Calculated properties

When MgPtAu<sub>2</sub> (space group I-4m2, no. 119) is calculated with DFT-HSE06, the calculated energy band gap is 0.00 eV.